Computed values

CH₃CH₂I* → CH₂CH₂I* + H* on Rh(111) precovered with 3.0 PF₃/nm², lateral cell area: 1.01 nm² by r²SCAN+rVV10//rev-vdW-DF2 (remark: not checked against measurements; an adsorbed state may be short-lived; the slab's lower magnetic state isn't used) → reaction energy (each species adsorbed separately) 0.23 eV